rhombohedral ordered Ga₀.₃₇₅Al₀.₆₂₅Sb (R3m) by r²SCAN → E_form -0.25 eV/atom